Calculated properties

At the r2SCAN on r2SCAN+rVV10 geometries level, a substrate-free HfO<sub>2</sub> film 6 cation layers thick, cut parallel to the (100) plane of the monoclinic P21/c crystal (each face with 1 O exchanged for NH per 27 Å²) (remark: not checked against measurements; sensitive to the arrangement of H) shows an absolute vacuum-level difference between the two surfaces of 0.00 eV. According to LDA on r2SCAN+rVV10 geometries, a substrate-free ZrO<sub>2</sub> film 8 cation layers thick, cut parallel to the (011) plane of the monoclinic P21/c crystal (double-sided NH<sub>3</sub> adsorption, 3 per side per 38 Å² cell) (remark: not checked against measurements; sensitive to the arrangement of H) has an absolute vacuum-level difference between the two surfaces of 0.00 eV. At the PBEsol on r2SCAN+rVV10 geometries level, a vacuum-separated Hf<sub>0.5</sub>Zr<sub>0.5</sub>O<sub>2</sub> (100) slab containing 8 cation planes and constructed from the tetragonal structure (space group P42/nmc) (Miller indices referred to a 3.6 × 3.6 × 5.2 Å cell, alternating Hf and Zr planes, 3 H<sub>2</sub>O adsorbed per 37 Å² cell on each surface) (remark: not checked against measurements; it may have no barrier to the lower form; some molecules are loosely bound and turn easily; sensitive to the arrangement of H; only metastable) shows an absolute vacuum-level difference between the two surfaces of 0.02 eV. According to r2SCAN on r2SCAN+rVV10 geometries, a free-standing (11-20)-cut membrane of corundum-structured Al<sub>2</sub>O<sub>3</sub> (R-3c) comprising 6 cationic layers (NH<sub>3</sub> adsorbed on both surfaces at 1 per 36 Å² each, indexed to lattice parameters 4.8, 4.8 and 13.0 Å) (remark: not checked against measurements; sensitive to the arrangement of H) has an absolute vacuum-level difference between the two surfaces of 0.00 eV. At the r2SCAN on r2SCAN+rVV10 geometries level, a self-supporting (112)-cut sheet of tetragonal anatase (I41/amd) TiO<sub>2</sub> made up of 6 layers of cations (double-sided HCl adsorption, 1 per side per 29 Å² cell) (remark: not checked against measurements; sensitive to the arrangement of H) shows an absolute vacuum-level difference between the two surfaces of 0.01 eV.